{"compound": "lanthanum chromium arsenide LaCrAs2", "space_group": "R-3m", "system": "(11-20) surface, 8.0 Å thick film", "method": "HSEsol", "magnetic moment [μB/atom]": 0.76}
{"compound": "Hf2CN", "space_group": "P4/nmm", "system": "(110) surface, 11.4 Å thick film", "method": "hybrid DFT (HSE06)", "density of states within about 0.2 eV of the Fermi energy [states/eV per atom]": 0.151}
{"compound": "KCa2O6I", "space_group": "R3", "method": "DD-r2SCANH", "calculated maximum bandgap in the neighbourhood of the Fermi energy [eV]": 6.415, "calculated energy gap between occupied and unoccupied states [eV]": 6.415}
{"compound": "Sc-Ir-Cu-Zn compound Sc4IrCu2Zn", "space_group": "R-3m", "system": "neutral Sc vacancy (8-fold site), 32-atom simulation cell, with respect to the elemental phases", "method": "BEEF-vdW", "remark": "doubtful: it includes the strain energy of another functional's geometry", "energy of formation [eV]": 2.35}